First-principles data

Within HSE06 hybrid DFT, substitutional P at a Si dangling-bond site back-bonded to three N atoms near the SiO$_{2}$/Si$_{3}$N$_{4}$ interface (6.8 Å into the amorphous Si3N4 from interface 1) (remark: one site in one model; a metastable level; the glass itself may hold the carrier; this method missed its lab check) is found to have a thermodynamic transition level ε(0/-1) relative to the valence band maximum of amorphous Si$_{3}$N$_{4}$ of 3.63 eV.